DFT results

Task: estimate the DFT-r2SCAN result for YWN3 (Ama2).
Answer: density of states effective mass for electrons 1.6 m_0, effective DOS N_c (T = 300 K) 5e+19 per cm³, CB1–CB2 separation 1.16 eV, hole effective mass 1.1 m_0, density of states effective mass of holes 3.6 m_0 and effective density of states for holes at T = 300 K 1.7e+20 per cm³

Task: estimate the r2SCAN+rVV10 result for Rb2Cu2ZrTe4 (C222).
Answer: density of states effective mass for electrons 0.74 m_0, effective DOS N_c (T = 300 K) 1.6e+19 per cm³, CB1–CB2 separation 0.36 eV, hole effective mass 0.79 m_0, density of states effective mass of holes 0.83 m_0 and effective density of states for holes at T = 300 K 1.9e+19 per cm³

Q: What does r2SCAN+U give for LiCo(CO3)(PO4) (P21)?
A: The density of states effective mass for electrons is 4.0 m_0, the effective DOS N_c (T = 300 K) is 2e+20 per cm³, the gap to the next-higher conduction band in the same spin channel is 0.07 eV, the hole effective mass is 5.4 m_0, the density of states effective mass of holes is 8.5 m_0 and the effective density of states for holes at T = 300 K is 6.2e+20 per cm³.

Q: What does r2SCAN+rVV10 give for Zn(IO3)2·2H2O (P-1)?
A: The density of states effective mass for electrons is 1.1 m_0, the effective DOS N_c (T = 300 K) is 2.8e+19 per cm³, the CB1–CB2 separation is 0.23 eV, the hole effective mass is 3.4 m_0, the density of states effective mass of holes is 5.7 m_0 and the effective density of states for holes at T = 300 K is 3.4e+20 per cm³.

Q: What does r2SCAN+rVV10 give for LiBaBiSe3 (P21/m)?
A: The density of states effective mass for electrons is 0.95 m_0, the effective DOS N_c (T = 300 K) is 2.3e+19 per cm³, the CB1–CB2 separation is 0.39 eV, the hole effective mass is 1.6 m_0, the density of states effective mass of holes is 3.4 m_0 and the effective density of states for holes at T = 300 K is 1.6e+20 per cm³.

Q: What does r2SCAN+U give for Na4CoO3 (Cc)?
A: The density of states effective mass for electrons is 0.58 m_0, the effective DOS N_c (T = 300 K) is 1.1e+19 per cm³, the gap to the next-higher conduction band in the same spin channel is 1.07 eV, the density of states effective mass of holes is 30 m_0, the effective density of states for holes at T = 300 K is 4.1e+21 per cm³ and the energy offset ΔE to the next same-spin valence band is 0.00 eV.

Q: What does DFT-r2SCAN give for BaAg2F8 (I-4)?
A: The density of states effective mass for electrons is 19 m_0, the effective DOS N_c (T = 300 K) is 2e+21 per cm³, the CB1–CB2 separation is 0.01 eV, the hole effective mass is 31 m_0, the density of states effective mass of holes is 25 m_0 and the effective density of states for holes at T = 300 K is 3.1e+21 per cm³.

Task: estimate the r2SCAN+rVV10 result for KLuPo2 (P63/mmc).
Answer: density of states effective mass for electrons 1.4 m_0, effective DOS N_c (T = 300 K) 4e+19 per cm³, CB1–CB2 separation 0.14 eV, hole effective mass 0.48 m_0, density of states effective mass of holes 1.2 m_0 and effective density of states for holes at T = 300 K 3.3e+19 per cm³